Sr$_3$RhN$_3$ (#176), Rh-site Ga, 1/4 substitution by HSE06 -> density of electronic states g(E) within roughly 0.4 eV on either side of the Fermi level 0.119 states/eV per atom
Mg4ScSe5 (I4/mmm) by PET-OMat-S (machine-learned potential) -> Hill shear modulus 38.60 GPa, E$_{Hill}$ 96.15 GPa, elastic constant C$_{11}$ 116.1 GPa, elastic constant C$_{12}$ 44.50 GPa, elastic constant C$_{13}$ 32.79 GPa, elastic constant C$_{33}$ 115.3 GPa
rock-salt MgSe (#225), Se-site Bi, 1/27 substitution by HSE06 -> net spin magnetisation per cell 1 μ_B, maximum spin magnetic moment on a single atom 0.320 μ_B
ZrTa$_2$ (#227), neutral H interstitial, 24-site supercell by r2SCAN -> density of electronic states g(E) within roughly 0.4 eV on either side of the Fermi level 1.612 states/eV per atom
Al$_3$InSe$_4$ (#8) by r2SCAN+D3(BJ) -> ρ 4.099 g cm⁻³, average distance from each atom to its closest neighbor 2.455 angstrom, cell length a 16.70 angstrom, cell length b 3.800 angstrom, cell parameter along the c axis 6.590 angstrom, lattice parameter β (conventional cell) 97.61 °
In3PSb2 (P-3m1), (11-20) surface, 8.0 Å film by MS-B86bl (remark: doubtful: it includes the strain energy of another functional's geometry) -> surface energy 0.41 J/m²
Mg$_4$N$_2$HF (#74) by HSE06 -> formation energy from the elements -1.18 eV per atom
HfAuZn$_4$ (#191), neutral Au-on-Hf antisite, 36-site supercell by r2SCAN -> average outward movement of the atoms coordinating the defect site -0.025 angstrom, maximum displacement of a host atom from its unrelaxed position 0.077 angstrom
Li6S2Se (I4/mmm), (101) surface, 4.0 Å film by LDA -> conduction band minimum below the vacuum level 2.00 eV
Co$_2$PtTe$_6$(11-20) slab (#162), 13.4 Å thick by HSE03 -> density of electronic states g(E) within roughly 0.2 eV on either side of the Fermi level 0.552 states/eV per atom
YScPd$_2$(110) slab (#123), 4.7 Å thick by r2SCAN -> surface energy 1.09 J/m²
In2MnNiO6 (P21/c), (010) surface, 8.0 Å film by HSE06 -> theoretical E$_g$ 2.56 eV
BiSbS$_3$ (#12), ultrathin sheet, 2L by HSE06+D3 -> average distance from each atom to its closest neighbor 2.510 angstrom, thickness t measured between outermost atomic centres 16.08 angstrom, mean interlayer spacing ⟨d⟩ 9.511 angstrom
CaPd$_2$P$_2$ (#10) by PBEsol -> density of electronic states g(E) within roughly 0.4 eV on either side of the Fermi level 0.374 states/eV per atom
Pd$_2$SiGe$_5$P$_4$ (#1) by PET-MAD-S 1.6 (machine-learned potential) -> formation energy from the elements -0.19 eV per atom
Pt$_2$S$_2$SeTe (#156), Te-site Sb (site 2 of 2), 1/6 substitution by r2SCAN+D3(BJ) -> density of electronic states g(E) within roughly 0.4 eV on either side of the Fermi level 0.184 states/eV per atom
Ge$_3$Si$_2$C (#156), neutral C-on-Ge antisite (next to 3 Ge and 1 Si), 24-site supercell by GFN1-xTB (tight binding) -> density of electronic states g(E) within roughly 0.4 eV on either side of the Fermi level 0.120 states/eV per atom
CoIn$_6$Bi$_2$(10-10) slab (#189), 20.7 Å thick by HSE06 -> work function φ 4.26 eV
MgYNi2Ga2 (P-3m1), (11-20) surface, 8.3 Å film by r2SCAN -> surface energy 1.48 J/m²
CuAg3Si2S2Se4 (P1) by PBEsol -> volume per atom 21.6 A^3/atom
MgCd4BeS3Te3 (Cm) by r2SCAN -> theoretical E$_g$ 1.41 eV
LiNbO3-type LiTaO$_3$, Li-site Sc, 1/8 substitution by LDA -> net spin magnetisation per cell 0.002 μ_B, maximum spin magnetic moment on a single atom 0.000 μ_B
MgLaAu4Zn2 (No. 166) by HISS -> density of electronic states g(E) within roughly 0.4 eV on either side of the Fermi level 0.357 states/eV per atom
LaAuZnAs$_2$ (#156) by MACE-MPA-0 (machine-learned potential) -> formation energy from the elements -0.72 eV per atom
TiRuAgAl (I-4m2), (100) surface, 7.5 Å film by r2SCAN -> surface energy 1.61 J/m²
CaZn$_2$Si$_2$(100) slab (#139), 6.3 Å thick by LDA -> theoretical E$_g$ 0.00 eV
Ni$_2$V$_2$O$_7$ (#5) by HSEsol -> net spin magnetisation per cell 12 μ_B, maximum spin magnetic moment on a single atom 1.735 μ_B
Zr$_2$MoSi$_6$ (#21), neutral Zr vacancy defect, 36-site supercell by rMS-RPBEl -> density of electronic states g(E) within roughly 0.4 eV on either side of the Fermi level 0.336 states/eV per atom
Ca$_4$IrZn (#15) by PBEsol -> shortest interatomic contact 2.898 angstrom
Co$_3$RuNi$_4$Si$_4$ (#6) by r2SCAN -> Co–neighbour distance averaged over the 13 closest atoms 2.557 angstrom, Ru–neighbour distance averaged over the 13 closest atoms 2.588 angstrom
Ti3Mo4RuN8 (Cm), neutral N vacancy (site 5 of 8), 32-atom cell by PBEsol -> density of electronic states g(E) within roughly 0.4 eV on either side of the Fermi level 0.414 states/eV per atom
chalcopyrite ZnSiP2 (I-42d), Ca substituting for Zn, 1 in 8 by DD-r2SCANH -> theoretical maximum bandgap in the neighbourhood of the Fermi energy 1.975 eV, theoretical energy separation between the highest filled and lowest empty states 1.975 eV [experiment: undoped ZnSiP2 (chalcopyrite, I-42d): band gap = 2.1 eV]